Simulation summary

Formula  System  Theory  Remark  E_B(Sn 3d5/2) (adsorbate-free surface E_vac = 0, calibrated to one experimental line) [eV]
clean rutile SnO2(110)  surface Sn atom (bonded to 5 O, and to Cl of the adsorbate; 1.3 Å below the adsorbate-free surface's top heavy atom; one of 2 alike) beside the adsorbed product of the step MoO2Cl2 → MoO2Cl* + Cl*, surface coverage 0.78 nm⁻²  r2SCAN ΔSCF on r2SCAN+rVV10 geometries  its lab check passed, but had no case like this; its calibration, in a metal, may not carry over; the product may have lower forms  493.20
α-cristobalite SiO2(101) with 4.9 Si-CH3 per nm²  Sn atom (in C4H12N2Sn, which has no bond to the surface; bonded to 2 N) of reacted Sn(NMe2)4 (split into C7H21N3Sn (with CH3 from the slab, with no bond to the surface) and C2H6N (on Si)), coverage 0.61 per nm²  PBEsol ΔSCF on r2SCAN+rVV10 geometries  its lab check passed, but had no case like this; its calibration, in a metal, may not carry over; other products may be lower  489.99